Calculated properties

1. Hf4NbS10 in C2/m, no. 12, P atom occupying a S lattice site (site 3 of 5), 1 in 30: HSE06+D3(BJ) (remark: doubtful: the cells may differ in a second way, such as a distortion that only some of them made, so their differences needn't come from the stated change) energy of substitution 1.5 eV